Calculated properties

Br1 Gd5 O10 Sb2 (#12)
functional: PBE+U
V/N: 16.4 Å3/atom

monoclinic InMg$_{10}$Tl (C2, monoclinic)
functional: LDA
mean density of states in a window of roughly ±0.4 eV centred on E$_F$: 0.399 states/eV per atom

orthorhombic CoHf$_2$Ni$_3$Si$_4$ (C222, orthorhombic), +0.75% (001) biaxial strain
functional: PBE
unit cell dimension a: 5.333 Å
unit-cell edge length b: 9.768 Å
cell parameter along the c axis: 5.262 Å
density ρ: 8.533 g cm⁻³
average nearest-neighbour interatomic distance: 2.385 Å
shortest Ni nearest-neighbour distance: 2.268 Å

rhombohedral ordered Hf$_{0.5}$Zr$_{0.5}$N (R$\bar{3}$m, rhombohedral)
functional: PBE
computed bandgap energy: 0.00 eV

orthorhombic Al$_8$CuMo$_2$Ru (Pmm2, orthorhombic), -2% (001) biaxial strain
functional: PBEsol
computed bandgap energy: 0.00 eV

Al2PAs (R3m), +1.5% uniaxial strain along [0001]
functional: r²SCAN+D4
conduction-band effective mass: 0.32 m₀

tetragonal AsBaPPd$_2$ (P4mm, tetragonal), [001], [100] shear strain component = +4.5%
functional: BLYP
mean density of states in a window of roughly ±0.2 eV centred on E$_F$: 0.306 states/eV per atom
E$_{strained}$ − E$_{unstrained}$: 2.583 meV atom⁻¹
τ: 0.703 GPa

trigonal ordered SnBr$_{0.5}$I$_{1.5}$ (P3m1, trigonal)
functional: SevenNet-l3i5+D3(BJ) (machine-learned potential)
modulus of rigidity (Hill average): 4.91 GPa
Young's modulus E in the Hill approximation: 13.12 GPa
stiffness matrix element C11: 25.16 GPa
stiffness matrix element C12: 12.99 GPa
stiffness matrix element C13: 8.46 GPa
stiffness matrix element C33: 15.49 GPa

tetragonal GeNiPtSi (P4mm, tetragonal)
functional: PBE
remark: doubtful
mean density of states in a window of roughly ±0.2 eV centred on E$_F$: 0.228 states/eV per atom

rhombohedral Co$_3$Ir$_2$Si$_{10}$ (R$\bar{3}$m, rhombohedral)
functional: PET-OMat-S (machine-learned potential)
V/N: 14.0 Å3/atom

tetragonal ordered InP$_{0.5}$As$_{0.5}$ (P$\bar{4}$m2, tetragonal), [110], [001] shear strain component = +3.6%
functional: GFN1-xTB (tight binding)
E$_{strained}$ − E$_{unstrained}$: 2.581 meV atom⁻¹
τ: 0.862 GPa

B2 NiMn (Pm-3m)
functional: rSCAN
magnetic moment: 2.34 μB per atom

TlMnF3 (Pm-3m)
functional: TPSS
conduction-band effective mass: 0.48 m₀

hexagonal FePd (P6$_3$/mmc, hexagonal), +2% (0001) biaxial strain
functional: LDA
mean density of states in a window of roughly ±0.2 eV centred on E$_F$: 0.824 states/eV per atom
mean magnitude of the group velocity on the Fermi surface: 3.496 10⁵ m/s
spin polarization ratio near the Fermi energy: -62.66 %
maximum atom-resolved spin moment: 2.792 μ_B
lab value: unstrained FePd (CuAuI type, P4/mmm): ordered moment 2.85 μB (for Fe)

CaZrSi2 (Amm2), +2% biaxial strain in the (001) plane
functional: r²SCAN
DOS at E$_F$: 0.461 states/eV per atom
mean magnitude of the group velocity on the Fermi surface: 4.316 10⁵ m/s
E$_{strained}$ − E$_{unstrained}$: 10.95 meV atom⁻¹
mean biaxial stress (tension positive): 4.217 GPa

monoclinic O$_4$Os (C2/c, monoclinic)
functional: r²SCAN+D3(BJ)
conduction-band effective mass: 2.31 m₀